First-principles data

r2SCAN meta-GGA gives Rb2SnTe3 [C2/m] an E_f of -0.84 eV/atom.
HSEsol predicts that La2BrCl2 [R3m] has an E_f of -1.95 eV/atom.